orthorhombic SrSn (Cmcm), structure optimized with r2SCAN, axes chosen so that b > a > c by r2SCAN + spin-orbit coupling + Boltzmann transport with a constant mean free path (remark: the same calculation in r2SCAN missed its lab check; the mean Hall coefficient's sign depends on the scattering that is assumed; so anisotropic that a polycrystal's value can lie far from the mean) -> low-field ordinary Hall constant at 295 K for a field applied along the a direction (positive if hole-like) -18.5 ×10⁻¹⁰ m³/C, low-field Hall coefficient R0 for H ∥ b at T = 295 K 7.39 ×10⁻¹⁰ m³/C, low-field ordinary Hall coefficient RH at 295 K for B ∥ c -7.24 ×10⁻¹⁰ m³/C, direction-averaged ordinary low-field Hall coefficient RH at 295 K (negative for electrons) -6.12 ×10⁻¹⁰ m³/C
methylated amorphous SiO2 (a model of SiOCH), with 2.8 Si-CH3 and 1.4 OH per nm², reaction O-H* + SiH2I2 → O-SiHI2* + H2, 1.45 nm² cell by HSE06-D3(BJ)//r2SCAN+rVV10 (remark: not checked against measurements; one patch of a glass that a learned potential made; the slab may have a lower form) -> reaction energy from the separated reactants to the adsorbed products -1.46 eV, overall energy change of reaction from isolated reactants to isolated products -1.40 eV, desorption energy of the gaseous by-product 0.06 eV
a-InGaZnO (In:Ga:Zn = 2:1:1), In atom (neighbours O at 2.05, 2.07, 2.15, 2.21 and 2.33 Å; nearest metal In at 3.16 Å; 2.75 Å from the defect) at interstitial H (charge +1; as a hydroxyl; nearest metals Ga at 2.5 Å, Zn at 2.6 Å, In at 2.7 Å, Zn at 2.8 Å and In at 3.0 Å) by r2SCAN (remark: not checked against measurements; a learned potential made the glass; includes a lasting rearrangement of the glass; without the cell's charged background, about 0.2 eV higher per unit of positive charge; with the core hole its sign may differ) -> ΔEB(In 1s, initial state) with respect to the pristine-film In average 0.34 eV, initial-state contribution to the In 1s binding energy shift, referenced to the same atom with no defect present 0.43 eV
unmodified tungsten (110), ordered monolayer of the phosphonic acid C4H11O3P (R-PO(OH)2 → RPO3H* + ½ H2, R = butyl), molecular coverage 4.04 nm⁻², 2 per periodic cell by BEEF-vdW on rev-vdW-DF2 geometries (remark: this kind of calculation missed its lab check; such changes were mostly too negative) -> overlayer-induced change in work function ΔW -2.85 eV
clean amorphous InGaZnO4 surface, surface Zn atom (bonded to 3 O, and to Cl of the adsorbate; 1.2 Å below the adsorbate-free surface's top heavy atom) beside intact adsorbed SiCl4, adsorption density 0.86 nm⁻² by r2SCAN ΔSCF on r2SCAN+rVV10 geometries (remark: its lab check passed, but had no case like this; one small patch, and a learned potential made the glass; its calibration, in a metal, may not carry over; at best metastable, as a reacted form is lower) -> binding energy Eb of the zinc 2p3/2 level with respect to the vacuum level of the surface without adsorbates (calibrated to one measured line) 1028.30 eV
P-substituted 3C-SiC (F-43m) at a doping level of 1.5×10²¹ atoms/cm³ (3.12% of C lattice positions), periodically doped with neutral impurities, r2SCAN cell parameters from before doping, excluding SOC by TASK on r2SCAN geometries (remark: the same calculation in HSE06 missed its lab check) -> optical effective mass of the undoped host in the rigid-band approximation at the same electron concentration 0.348 m_e, unscreened plasma energy of the undoped host in the rigid-band approximation at the same electron concentration 2.45 eV
gas-phase ligand exchange between BBr3 and Al(CH3)3 to form BBr2CH3 and Al(CH3)2Br by transition-state theory with Eckart tunneling on ωB97M-V//ωB97X-D3(BJ) (remark: not checked against measurements; overstated, as the saddle lies below the reactants) -> log10 k at 100 °C (high-pressure limit, k in cm³ molecule⁻¹ s⁻¹) -15.7, log10 k at 200 °C (high-pressure limit, k in cm³ molecule⁻¹ s⁻¹) -15.5, log10 k at 300 °C (high-pressure limit, k in cm³ molecule⁻¹ s⁻¹) -15.3, log10 k at 400 °C (high-pressure limit, k in cm³ molecule⁻¹ s⁻¹) -15.1
Si(100)(2×1)-Br, one Br atop each dimer atom, etch step Br2(g) → Br (near the surface, with no covalent bond to it) + Br (on its neighbour Si), with none of the surface's bonds parted, where Br isn't free, but shares its unpaired electron with Br, 2.9 Å away (the first reaction of Br2 near the Si-Si back bond of (*Si)2(*SiBr)SiBr), 1.18 nm² surface cell by r2SCAN+rVV10 (remark: a structure isn't fully relaxed; the saddle may be that of another motion) -> zero-point energy correction to the activation barrier, relative to the adsorbed state -0.03 eV, ΔZPE‡ (separated reactants → TS) -0.02 eV
4H-elemental silver (P63/mmc), cell and coordinates from the r²SCAN meta-GGA by PBEsol -> ballistic-limit conductance per cross-sectional area, current crossing the (0001) plane 0.843 ×10¹⁵ S/m², ballistic-limit conductance per cross-sectional area, current crossing the (10-10) plane 0.845 ×10¹⁵ S/m², ballistic-limit conductance per cross-sectional area, current crossing the (11-20) plane 0.906 ×10¹⁵ S/m², ballistic-limit conductance per cross-sectional area, current crossing the (10-11) plane 0.851 ×10¹⁵ S/m²
Ruddlesden-Popper Sr3Ti2O7 with 1 Ti replaced by Hf per 2 formula units, stress-free, space group C2, the ideal Ruddlesden-Popper cell's axes a ≤ b by PBEsol on r2SCAN+rVV10 geometries (remark: not checked against measurements) -> mean Z*aa(Sr) 2.42 e, average Z*bb(Sr) 2.42 e, average Born effective charge of Sr along the c axis 2.71 e, mean Z*aa(Hf) 6.34 e, average Z*bb(Hf) 6.34 e, average Born effective charge of Hf along the c axis 5.48 e
V_O defect in amorphous In-Zn oxide, In/Zn = 1/3, averaged over samples by DD-PBE0 + transition-state theory with r2SCAN prefactors (remark: a learned potential made the glass; not checked against measurements) -> log10 of the defect diffusivity in cm²/s, charge +2, 100 °C -18.5, log10 of the defect diffusivity in cm²/s, charge +2, 200 °C -14.9, log10 of the defect diffusivity in cm²/s, charge +2, 300 °C -12.5, log10 of the defect diffusivity in cm²/s, charge +2, 400 °C -10.9
wurtzite AlN co-doped with Mg (12.5% of cation sites) and Sn (12.5% of cation sites), σ = 0, Al36Mg6Sn6N48 SQS (one configuration), homogeneous P reversal, wurtzite → h-BN-like → inverted wurtzite by r2SCAN+rVV10 (remark: this method missed its lab check; real films switch at far lower fields) -> homogeneous-switching coercive field from the path's steepest slope, forward 26.3 MV/cm, theoretical intrinsic coercivity from the steepest slope of the polarization-reversal path, backward 25.6 MV/cm
gaseous ethyldimethylamine (NEtMe2), C atom (bonded to 3 H and C), isolated-molecule calculation by r2SCAN+rVV10 -> bond distance R(C–H) 1.09 Å, bonded C–C distance 1.52 Å
Ir (111) surface, no adsorbates, etch step NF3(g) → F (on 1 Ir) + NF2 (on 1 Ir) (NF3 breaking its N-F bond), 1.02 nm² surface cell by r2SCAN+rVV10 -> q_Bader(Ir, reacting atom) at the TS 0.01 e, q_Bader(N, reacting atom) at the TS 0.59 e, q_Bader(F, reacting atom) at the TS -0.37 e
one added water molecule (whole or as two hydroxyls) in amorphous In-Ga oxide (In:Ga = 2:1), at a site beside a void where it rests at charge 0 as two hydroxyls, with O bonded to Ga at 1.88 Å, Ga at 1.98 Å, and O bonded to In at 2.14 Å, In at 2.20 Å, Fermi level at the conduction band minimum, against water vapour by HISS (remark: a learned potential made the glass; not checked against measurements, and a related check on crystals missed; without dispersion; one site in one model) -> E_f (q = 0) -1.42 eV
MoO2Cl2 adsorbed on bare cubic TaN(100), distorted, coverage 0.65 per nm², intact by r2SCAN+rVV10 (remark: this method missed its lab check; the thin slab distorts; the surface is metastable, as it has a lower form) -> Ead (negative values indicate attraction to the surface) -6.75 eV
GaHBr + H⁺ + 2e⁻ channel in the electron ionization of gas-phase GaH2Br by CCSD(T)//ωB97X-D3(BJ) (remark: not checked against measurements) -> Eth (thermochemical, 0 K) 16.93 eV
dissociative electron ionization of gaseous Co(SiH3)(CO)3 to CO, rearranged Co(SiH3)(CO)2⁺ and 2e⁻ by ωB97M-V//ωB97X-D3(BJ) (remark: not checked against measurements; far from the other functionals; the double hybrid and the other functionals disagree) -> Eth (thermochemical, 0 K) 8.15 eV
hydroxylated monoclinic ZrO2(-111), with 4.5 bridging OH per nm², H2 adsorbed on a full inhibitor layer of bis(dimethylamino)dimethylsilane (bound by SiMe2(NMe2)2 + H* → SiC4H12N* + C2H7N; 2.3 per nm²), 1.33 nm² cell by r2SCAN+rVV10 -> shortest hydrogen–zirconium distance, from the molecule to the surface 2.73 Å, Q_Bader(adsorbate) -0.01 e
a free-standing (112) film of 3 cation layers cut from anatase (I41/amd) TiO2, bare by r2SCAN+rVV10 (remark: not checked against measurements; the k-mesh can miss a band edge) -> ionization energy averaged over both surfaces 8.27 eV, electron affinity E_vac − EC (avg. of both sides) 5.17 eV, computed band gap (counting any surface states) 3.10 eV
Mo(110) (clean surface), C atom (bonded to 3 C and Ru; one of 2 alike) of intact adsorbed tricarbonyl(2,3-dimethylbutadiene)ruthenium, adsorption density 0.89 nm⁻² by PBEsol ΔSCF on r2SCAN+rVV10 geometries (remark: not checked against measurements; at best metastable, as a reacted form is lower; a charge-transfer final state, so the main line may lie higher) -> core-level C 1s binding-energy shift (relative to C bonded to 3 C and Ru in gaseous Ru(dmbd)(CO)3, after adding the adsorbate-free surface's work function) -1.36 eV
an isolated pair of neutral Zr and Mo atoms, lowest electronic state found, relative to the separate atoms by scalar-relativistic r2SCAN (remark: not checked against measurements; r2SCAN's free Zr atom has a configuration that isn't the lowest in CCSD(T)) -> interatomic potential at 1 Å 183.9 eV, interatomic potential at 1.1 Å 110.6 eV, interatomic potential at 1.2 Å 66.10 eV, interatomic potential at 1.3 Å 38.63 eV, interatomic potential at 1.4 Å 21.55 eV, interatomic potential at 1.5 Å 11.04 eV
a-InGaZnO (In:Ga:Zn = 2:3:1), O atom (bonded to 1 In, 1 Ga and 2 Zn; 2.84 Å from the defect) at an O vacancy (charge +2; the missing O was bonded to 1 In and 2 Ga; nearest metals In at 2.2 Å, Ga at 2.2 Å, Ga at 2.3 Å, In at 3.4 Å and Zn at 3.4 Å) by HSE06 on r2SCAN geometries (remark: such values missed their lab check; a learned potential made the glass) -> C_Q(¹⁷O) -1.82 MHz
gaseous dicarbonyl(cyclopentadienyl)(ethyl)ruthenium (RuCpEt(CO)2), O atom (bonded to C; one of 2 alike), isolated-molecule calculation by r2SCAN on r2SCAN+rVV10 geometries -> ground-state q_Bader(O) -1.16 e, final-state Bader charge of O, including the core-hole charge -0.68 e